Calculated properties

## ReMoS4, sheet
rSCAN results
E_vac − E_F: 4.60 eV

## ScCu2InO4 [C2/m], biaxially strained by -4.5% in the (010) plane
LDA results
remark: doubtful
harmonic average of the effective mass of holes over crystal directions: 1.763 mₑ

## Ge3C2Si [P63/mmc]
PBEsol results
remark: without LO-TO splitting
top zone-centre optical mode: 377 1/cm

## MgPbO2 [P4mm], constrained to the MgSnO2 lattice
LDA results
harmonic average of the effective mass of holes over crystal directions: 1.023 mₑ

## marcasite FeS2 [Pnnm], +3% biaxial strain in the (001) plane
WC results
average electron effective mass: 1.51 mₑ

## CdZnSn2O6 [R3], -1% uniaxial strain along [11-20]
LDA results
strain energy: 0.718 meV per atom
longitudinal stress in uniaxial tension (+) or compression (−): -1.942 GPa

## Ba2SnGeSe4, freestanding sheet
HSE06@PBE results
remark: doubtful
IP: 3.12 eV

## CrNbCN [R3m]
LDA (VWN) results
net magnetic moment μ: 0.42 Bohr magnetons per atom